First-principles data

We ran r²SCAN+rVV10 on R-3m Ca2PI(0001) on P-3m1 SnS2(0001) and found that its work per unit area to separate the interface into two free surfaces is 0.13 J/m^2, its shortest distance across the interface is 3.58 Å and its interfacial dipole shift is -0.28 eV.
We ran r²SCAN+rVV10 on Pnma Cr3C2(001) on R-3 CaSnO3(10-14) (remark: this method failed a lab check: work of separation) and found that its work per unit area to separate the interface into two free surfaces is 2.77 J/m^2.